First-principles data

compound	symmetry	system	theory	remark	formation energy [eV/atom]	observed
ε-Cu₃Sn	Pmmn, #59	-	r2SCAN	-	0.03	formation enthalpy -32.8 kJ/mol (orthorhombic Cu3Ti type)
YLuCl₂Br₄	C2, #5	-	r2SCAN	doubtful: it includes the strain energy of another functional's geometry	-2.37	-
ZrSnSi6C4Ge4	Amm2	-	optB86b-vdW	doubtful: it includes the strain energy of another functional's geometry	0.22	-
Cu2InSn	Pmmn	started as P21/m	r2SCAN+SOC	doubtful: it includes the strain energy of another functional's geometry	0.00	-